Q: What does TASK give for an O vacancy near the interface of nitrided SiO2 on 4H-SiC(11-20) (2.0 Å into the amorphous SiO2 from interface 1, at a site bonded to 2 Si) (remark: one site in one model; a metastable level in HSE06; the same calculation in HSE06 missed its lab check)?
A: The transition level above valence band of 4H-SiC (+2/+1) is 0.17 eV.